Calculations on V3AsP2 in Cmcm with LAK (remark: doubtful: it includes the strain energy of another functional's geometry) yield a heat of formation of -0.64 eV/atom.
With DFT (PBE), we obtain for N substituting for O (site 1 of 2) in LiMnNbO4 in P4322 (1 in 16) an energy of substitution of 3.54 eV.
With PET-OMat-S (machine-learned potential), we obtain for titanium incorporated on the scandium sublattice in YScInN3 in P3m1 (1 in 4) an energy of substitution of 1.17 eV.
Calculations on I substituting for S in 3R-Ta2CS2 in R-3m (1 in 14) with PBE+D3(BJ) yield a lattice parameter a of 3.272 Å, a c of 25.80 Å, an average distance from the dopant site to its 3 nearest neighbors of 2.848 Å and a volume change per atom of 3.459 %.